Calculated properties

Within r2SCAN+rVV10, K3YNp2S6 (C2/m) is found to have a sizes of spin moments (with spin-orbit coupling, Np) of 3.50 μB and a net spin moment (with spin-orbit coupling) of 7.74 μB per formula unit.
tetragonal BaRhPF (P4/nmm, tetragonal) was studied in DFT (r2SCAN), where its mean Bader charge (Ba) equals 1.54 e, its mean Bader charge (Rh) equals -0.19 e, its mean Bader charge (P) equals -0.50 e and its mean Bader charge (F) equals -0.85 e.
Within DFT (r2SCAN), rhombohedral ZnIn3 (R-3m, rhombohedral) is found to have a plasma frequency of 9.52 eV, a rms Fermi velocity of 15.1 ×10⁵ m/s, a resistivity times mean free path of 8.50 ×10⁻¹⁶ Ω m², a lowest plasma frequency of 8.46 eV, a highest plasma frequency of 10.00 eV and a resistivity times mean free path along best axis of 7.71 ×10⁻¹⁶ Ω m².
Within DFT (r2SCAN), monoclinic Ag4Zn5Ga2 (C2/m, monoclinic) is found to have an electrons per atom (filled shells, Ag 4d) of 9.9, a band centre from the Fermi level (filled shells, Ag 4d) of -5.17 eV, an electrons per atom (filled shells, Zn 3d) of 10, a band centre from the Fermi level (filled shells, Zn 3d) of -7.74 eV, an electrons per atom (filled shells, Ga 4s) of 1.4 and a band centre from the Fermi level (filled shells, Ga 4s) of -6.30 eV.
Within DFT (r2SCAN), RbSrPO4 (Pnma) is found to have a bulk modulus of 65 GPa.
Within DFT (r2SCAN), tetragonal TiNi9Zn2 (P4/mmm, tetragonal) is found to have a mean Bader basin volume (Ti) of 8.7 Å³, a mean Bader basin volume (Ni) of 11.6 Å³ and a mean Bader basin volume (Zn) of 10.5 Å³.
trigonal RhIrAsO6 (P-31c, trigonal) was studied in DFT (r2SCAN), where its mean Bader basin volume (Rh) equals 12.1 Å³, its mean Bader basin volume (Ir) equals 11.8 Å³, its mean Bader basin volume (As) equals 6.1 Å³ and its mean Bader basin volume (O) equals 10.2 Å³.
rhombohedral NaSr3UO6 (R-3c, rhombohedral) was studied in r2SCAN+U, where its magnetisation equals 0.066 T.
Within r2SCAN+rVV10, hexagonal RbPaTe3 (P6_3/mmc, hexagonal) is found to have an energy above hull of 56 meV/atom, a cohesive energy of 4.11 eV/atom, a density of 5.66 g/cm³ and a formation energy with spin-orbit coupling of -1.088 eV/atom.
hexagonal Mn4ZnSnC2 (P-6m2, hexagonal) was studied in DFT (r2SCAN), where its field gradient Vzz (Zn) equals -5.87 ×10²¹ V/m², its field gradient's asymmetry (Zn) equals 0.00, its quadrupole coupling size (Zn) equals 17.3 MHz, its highest NQR line (Zn) equals 5.20 MHz, its field gradient Vzz (Sn) equals -15.5 ×10²¹ V/m² and its field gradient's asymmetry (Sn) equals 0.00.
Within DFT (r2SCAN), monoclinic Au7In2SnSb2 (C2/m, monoclinic) is found to have a calculated band gap with spin-orbit coupling of 0.00 eV.
Within r2SCAN+rVV10 shifted to the HSE06 gap, orthorhombic BiSbSe3 (Pnma, orthorhombic) is found to have a calculated onset above band gap of 0.10 eV, an onset of direct absorption at 10 per μm of 1.87 eV, a direct absorption at 589 nm of 21 per μm and an efficiency of an ideal solar cell 0.5 μm thick by direct absorption of 29.7 %.
Within DFT (r2SCAN), tetragonal Mn2Pu3N6 (I4/mmm, tetragonal) is found to have a nearest neighbours (Mn–N) of 1.86 Å and a nearest neighbours (Pu–N) of 2.28 Å.
monoclinic Tl2PbI4 (C2/m, monoclinic) was studied in r2SCAN+rVV10, where its volume equals 41 Å³/atom.
trigonal AgSbTeO6 (P-31c, trigonal) was studied in DFT (r2SCAN), where its electrons per atom (filled shells, Te 5s) equals 0.8, its band centre from the valence band top (filled shells, Te 5s) equals -11.13 eV, its electrons per atom (filled shells, Te 5p) equals 1.3, its band centre from the valence band top (filled shells, Te 5p) equals -6.74 eV, its electrons per atom (filled shells, O 2p) equals 5.0 and its band centre from the valence band top (filled shells, O 2p) equals -3.98 eV.
Within hybrid DFT (HSE06), triclinic manganese trichloride (P-1, triclinic) is found to have a sizes of the largest moments within atomic spheres (Mn) of 3.70 μB.